{"formula": "tetragonal rutile SnO2", "case": "aluminum substituting for tin (Al_Sn)", "xc": "r²SCAN", "unpaired electrons (charge +1)": 0.0, "unpaired electrons (charge 0)": 1, "unpaired electrons (charge -1)": 0.0, "local moment on the Al atom (charge 0, in its PAW sphere) [μB]": 0.00}
{"formula": "ZnInGaO4", "sg": "R3m", "case": "antimony substituting for zinc (Sb_Zn)", "xc": "r²SCAN", "unpaired electrons (charge +3)": 0.0, "unpaired electrons (charge +2)": 1, "unpaired electrons (charge +1)": 0.0, "local moment on the Sb atom (charge +2, in its PAW sphere) [μB]": 0.16}
{"formula": "beta-Ga2O3", "sg": "C2/m", "case": "Ni on Ga's site, on the 4i site with 6 O neighbours at a mean 2.00 Å", "xc": "r²SCAN", "unpaired electrons (charge +1)": 0.0, "unpaired electrons (charge 0)": 1, "unpaired electrons (charge -1)": 2, "local moment on the Ni atom (charge 0, in its PAW sphere) [μB]": 0.85, "local moment on the Ni atom (charge -1, in its PAW sphere) [μB]": 1.67}
{"formula": "monoclinic ZrO2", "sg": "P21/c", "case": "nickel interstitial (Ni_i)", "xc": "r²SCAN", "remark": "a lower state may be missing", "unpaired electrons (charge +3)": 1, "unpaired electrons (charge +2)": 0.0, "unpaired electrons (charge +1)": 1, "unpaired electrons (charge 0)": 0.0, "local moment on the Ni atom (charge +3, in its PAW sphere) [μB]": 0.71, "local moment on the Ni atom (charge +1, in its PAW sphere) [μB]": 0.87}
{"formula": "zinc-blende GeSi", "sg": "F-43m", "case": "Cd on Ge's site", "xc": "r²SCAN", "remark": "the spin is unsure", "unpaired electrons (charge 0)": 2, "unpaired electrons (charge -1)": 1, "unpaired electrons (charge -2)": 0.0, "local moment on the Cd atom (charge 0, in its PAW sphere) [μB]": 0.14, "local moment on the Cd atom (charge -1, in its PAW sphere) [μB]": 0.07}
{"formula": "alpha-Si3N4", "sg": "P31c", "case": "interstitial Mn", "xc": "r²SCAN", "remark": "a lower state may be missing", "unpaired electrons (charge +2)": 5, "unpaired electrons (charge +1)": 4, "unpaired electrons (charge 0)": 3, "unpaired electrons (charge -4)": 1, "local moment on the Mn atom (charge +2, in its PAW sphere) [μB]": 4.51, "local moment on the Mn atom (charge +1, in its PAW sphere) [μB]": 3.73}
{"formula": "rutile TiO2", "sg": "P42/mnm", "case": "platinum substituting for titanium (Pt_Ti)", "xc": "r²SCAN", "remark": "the spin is unsure", "unpaired electrons (charge +2)": 2, "unpaired electrons (charge +1)": 1, "unpaired electrons (charge 0)": 0.0, "unpaired electrons (charge -1)": 1, "unpaired electrons (charge -2)": 0.0, "local moment on the Pt atom (charge +2, in its PAW sphere) [μB]": 0.57}
{"formula": "wurtzite AlN", "sg": "P63mc", "case": "Ca on Al's site", "xc": "r²SCAN", "unpaired electrons (charge 0)": 1, "unpaired electrons (charge -1)": 0.0}
{"formula": "Si2ON2", "sg": "Cmc21", "case": "lanthanum substituting for silicon (La_Si)", "xc": "r²SCAN", "remark": "the spin is unsure", "unpaired electrons (charge 0)": 1, "unpaired electrons (charge -1)": 0.0, "unpaired electrons (charge -2)": 1, "unpaired electrons (charge -3)": 0.0, "local moment on the La atom (charge 0, in its PAW sphere) [μB]": 0.00, "local moment on the La atom (charge -2, in its PAW sphere) [μB]": 0.17}
{"formula": "hexagonal BN", "case": "fluorine substituting for nitrogen (F_N)", "xc": "r2SCAN+rVV10", "unpaired electrons (charge +2)": 0.0, "unpaired electrons (charge 0)": 0.0, "unpaired electrons (charge -1)": 1, "local moment on the F atom (charge -1, in its PAW sphere) [μB]": 0.00}
{"formula": "zinc-blende ZnSe", "sg": "F-43m", "case": "ruthenium substituting for zinc (Ru_Zn)", "xc": "r²SCAN", "remark": "the spin is unsure", "unpaired electrons (charge +2)": 0.0, "unpaired electrons (charge +1)": 1, "unpaired electrons (charge -1)": 3, "local moment on the Ru atom (charge +1, in its PAW sphere) [μB]": 0.73, "local moment on the Ru atom (charge -1, in its PAW sphere) [μB]": 2.26}
{"formula": "MgAl2O4 spinel", "case": "boron substituting for oxygen (B_O)", "xc": "r²SCAN", "remark": "the spin is unsure", "unpaired electrons (charge +5)": 0.0, "unpaired electrons (charge +3)": 0.0, "unpaired electrons (charge +2)": 1, "unpaired electrons (charge +1)": 0.0, "unpaired electrons (charge 0)": 3, "unpaired electrons (charge -1)": 2}
{"formula": "zinc-blende GaAs", "sg": "F-43m", "case": "Sr on Ga's site", "xc": "r²SCAN", "unpaired electrons (charge 0)": 1, "unpaired electrons (charge -1)": 0.0}
{"formula": "tausonite (SrTiO3)", "case": "copper interstitial (Cu_i)", "xc": "r²SCAN", "remark": "the spin is unsure; a lower state may be missing", "unpaired electrons (charge +3)": 0.0, "unpaired electrons (charge +2)": 1, "unpaired electrons (charge +1)": 0.0, "local moment on the Cu atom (charge +2, in its PAW sphere) [μB]": 0.52}
{"formula": "ScAl7N8", "sg": "Cm", "case": "Cl on N's site, an ordered alloy, on the 2a site with 4 Al neighbours at a mean 1.94 Å", "xc": "r²SCAN", "unpaired electrons (charge +2)": 0.0, "unpaired electrons (charge +1)": 1, "unpaired electrons (charge 0)": 0.0, "unpaired electrons (charge -1)": 1, "local moment on the Cl atom (charge -1, in its PAW sphere) [μB]": 0.02}
{"formula": "3R-MoS2", "sg": "R3m", "case": "carbon substituting for sulfur (C_S), Wyckoff 3a site, 3-fold coordinated by Mo, mean neighbour distance 2.40 Å", "xc": "r2SCAN+rVV10", "unpaired electrons (charge 0)": 0.0, "unpaired electrons (charge -1)": 1, "local moment on the C atom (charge -1, in its PAW sphere) [μB]": 0.29}
{"formula": "cubic AlSb", "case": "cobalt interstitial (Co_i)", "xc": "r2SCAN+rVV10", "remark": "a lower state may be missing", "unpaired electrons (charge +1)": 2, "unpaired electrons (charge -1)": 0.0, "unpaired electrons (charge -2)": 1}
{"formula": "alpha-quartz SiO2", "case": "fluorine interstitial (F_i)", "xc": "r²SCAN", "remark": "the spin is unsure; a lower state may be missing", "unpaired electrons (charge 0)": 1, "unpaired electrons (charge -1)": 0.0, "local moment on the F atom (charge 0, in its PAW sphere) [μB]": 0.07}
{"formula": "4H-SiC", "case": "platinum substituting for carbon (Pt_C), Wyckoff 2a site, 4-fold coordinated by Si, mean neighbour distance 1.89 Å", "xc": "r²SCAN", "unpaired electrons (charge +2)": 0.0, "unpaired electrons (charge +1)": 1, "unpaired electrons (charge 0)": 0.0, "local moment on the Pt atom (charge +1, in its PAW sphere) [μB]": 0.10}
{"formula": "wurtzite BeO", "case": "tantalum substituting for beryllium (Ta_Be)", "xc": "r²SCAN", "remark": "the spin is unsure", "unpaired electrons (charge +3)": 0.0, "unpaired electrons (charge +2)": 1, "unpaired electrons (charge +1)": 2, "unpaired electrons (charge -1)": 0.0, "unpaired electrons (charge -3)": 0.0, "unpaired electrons (charge -4)": 1}
{"formula": "zinc-blende AlAs", "sg": "F-43m", "case": "Nb on Al's site", "xc": "r²SCAN", "remark": "the spin is unsure", "unpaired electrons (charge +2)": 0.0, "unpaired electrons (charge +1)": 1, "unpaired electrons (charge 0)": 2, "local moment on the Nb atom (charge +1, in its PAW sphere) [μB]": 0.76, "local moment on the Nb atom (charge 0, in its PAW sphere) [μB]": 1.38}